- In3Al2P5 (I-4m2): PBEsol reciprocal of the direction-averaged inverse hole effective mass 0.231 m_0, GH 36.71 GPa, Young's modulus E in the Hill approximation 94.59 GPa, elastic modulus C11 131.9 GPa, elastic modulus C12 34.67 GPa
- Al2Y2Sc3N7 (#166): r²SCAN reciprocal of the direction-averaged inverse hole effective mass 0.446 m_0
- HfAg3NaS4 (#215): PBEsol reciprocal of the direction-averaged inverse hole effective mass 0.714 m_0, GH 14.11 GPa, Young's modulus E in the Hill approximation 37.78 GPa, elastic modulus C11 70.27 GPa, elastic modulus C12 23.46 GPa
- PbCaSe2 (#166): HLE17 reciprocal of the direction-averaged inverse hole effective mass 0.379 m_0
- Rb2KCsBr4F4 (#38): r2SCAN+D4 reciprocal of the direction-averaged inverse hole effective mass 2.359 m_0, highest phonon frequency at q = 0 for the cell used in the calculation 288.8 cm⁻¹, mixing enthalpy with respect to I4mm CsRbBr2F2 and I4mm KRbBr2F2 8.579 meV/atom
- Hg2AgI5 (#1): rev-vdW-DF2 reciprocal of the direction-averaged inverse hole effective mass 0.906 m_0
- NbTaMg4N6 (#5): MN15-L reciprocal of the direction-averaged inverse hole effective mass 0.597 m_0
- Sc2YGaN4 (C2/m): PBEsol reciprocal of the direction-averaged inverse hole effective mass 0.436 m_0, GH 113.8 GPa, Young's modulus E in the Hill approximation 285.1 GPa, νH 0.253, speed of sound (longitudinal, polycrystalline) 7.953 km/s
- SnAlO3 (#162): r²SCAN reciprocal of the direction-averaged inverse hole effective mass 0.537 m_0
- PbTiZn2O6 (#146): WC reciprocal of the direction-averaged inverse hole effective mass 2.048 m_0, GH 63.15 GPa, Young's modulus E in the Hill approximation 169.2 GPa, elastic modulus C11 289.0 GPa, elastic modulus C12 152.9 GPa
- Ga3AlPN3 (Pm): r²SCAN (remark: doubtful: the gap is so narrow that the bands may be inverted) reciprocal of the direction-averaged inverse hole effective mass 0.357 m_0
- Ga4InAs4Sb (#8): HSE06 reciprocal of the direction-averaged inverse hole effective mass 0.105 m_0
- Mg2GeSiP4 (#82): LDA reciprocal of the direction-averaged inverse hole effective mass 0.321 m_0
- Sr6S5Se (C2/m): TASK reciprocal of the direction-averaged inverse hole effective mass 0.632 m_0
- ZnAu2SiSe2S2 (#5): optPBE-vdW reciprocal of the direction-averaged inverse hole effective mass 0.821 m_0
- wolframite-type TaGaO4 (#13): r²SCAN (remark: doubtful) reciprocal of the direction-averaged inverse hole effective mass 2.115 m_0
- NbZr2ScO8 (#82): r²SCAN reciprocal of the direction-averaged inverse hole effective mass 1.865 m_0
- Mg3HgSe4 (P-43m): LDA reciprocal of the direction-averaged inverse hole effective mass 0.348 m_0, GH 15.26 GPa, Young's modulus E in the Hill approximation 41.71 GPa, elastic modulus C11 63.54 GPa, elastic modulus C12 46.44 GPa
- ZrLa2CaO6 (#146): EV93 reciprocal of the direction-averaged inverse hole effective mass 2.341 m_0
- Al2Ga2BN5 (#160): r²SCAN reciprocal of the direction-averaged inverse hole effective mass 0.651 m_0
- Li2MgHgF6 (R3): SCAN+rVV10 (remark: doubtful) reciprocal of the direction-averaged inverse hole effective mass 3.611 m_0
- Ga2I3Br (C2): rVV10 reciprocal of the direction-averaged inverse hole effective mass 0.740 m_0, GH 6.31 GPa, Young's modulus E in the Hill approximation 16.36 GPa, highest phonon frequency at q = 0 for the cell used in the calculation 267.7 cm⁻¹, mixing enthalpy with respect to C2/m GaI2 and C2/m GaBr2 8.301 meV/atom, νH 0.296
- Cd2GaBiO6 (R3): MS1 reciprocal of the direction-averaged inverse hole effective mass 1.940 m_0
- Mn2CaO8 (#164): mTASK (remark: doubtful) reciprocal of the direction-averaged inverse hole effective mass 3.502 m_0